Simulation summary

Sc$_{2}$CuGa$_{2}$ [C2/m, monoclinic], neutral missing Cu atom, 30-atom cell by r2SCAN+D3(BJ)-ATM -> density of electronic states g(E) within roughly 0.4 eV on either side of the Fermi level 0.632 states/eV per atom
Sr$_{4}$Au$_{2}$N [I4/mmm, tetragonal] by MS1 -> density of electronic states g(E) within roughly 0.2 eV on either side of the Fermi level 0.473 states/eV per atom
Y$_{8}$GaP$_{3}$Se$_{4}$ [R$\bar{3}$m, rhombohedral], neutral antisite Se on the P sublattice, 32-atom cell by r2SCAN+SOC -> density of electronic states g(E) within roughly 0.4 eV on either side of the Fermi level 0.297 states/eV per atom
Nb5MoPt2 [P-4m2] by r2SCAN meta-GGA -> crystal density 11.63 g/cc, ⟨d$_{NN}$⟩ 2.632 Å, unit cell dimension a 5.142 Å, cell length c 5.134 Å, average distance from Mo to its 14 nearest neighbors 2.984 Å, average distance from Nb to its 14 nearest neighbors 2.988 Å
Ta$_{4}$AuSiC$_{2}$ [P$\bar{6}$m2, hexagonal] by SCAN -> density of electronic states g(E) within roughly 0.4 eV on either side of the Fermi level 0.399 states/eV per atom
Sc$_{4}$IrCu$_{2}$Al [R$\bar{3}$m, rhombohedral], Zr on the Sc site (next to 3 Al, 4 Cu, 1 Ir and 6 Sc), 1 in 16 by AM05 -> density of electronic states g(E) within roughly 0.4 eV on either side of the Fermi level 0.642 states/eV per atom
ZrNbMn4 [P-3m1] by PET-OMat-S (machine-learned potential) (remark: without LO-TO splitting) -> highest phonon wavenumber at q = 0 (without LO–TO splitting) 301 cm⁻¹
ordered Ga$_{0.5}$Al$_{0.5}$Te$_{0.125}$Se$_{0.875}$ [P3m1, trigonal], Zn on the Ga site (site 2 of 4), 1 in 16 by r2SCAN+rVV10 (remark: doubtful: the moment doesn't fit the electron count, so bands are partly filled on this k-mesh) -> calculated largest gap near E$_{F}$ 0.957 eV, calculated occupied-unoccupied gap 0.000 eV
Na$_{2}$GaI$_{3}$ [Immm, orthorhombic] by r2SCAN meta-GGA -> unit cell dimension a 4.602 Å, cell length b 6.518 Å, cell length c 13.86 Å
BaNiO2 [Cmcm, No. 63], (1 0 0) surface, 11.3 Å slab by HSE06 hybrid DFT -> calculated electronic band gap 1.9 eV
MgRh4Zn3 [R-3m], neutral Zn vacancy (site 2 of 2), 32-atom cell by r2SCAN meta-GGA -> density of electronic states g(E) within roughly 0.4 eV on either side of the Fermi level 0.825 states/eV per atom
Ni2SiO4 [Fd-3m] by HSE06 hybrid DFT (remark: doubtful: two programs disagree under PBEsol) -> calculated largest gap near E$_{F}$ 4.652 eV, calculated occupied-unoccupied gap 4.652 eV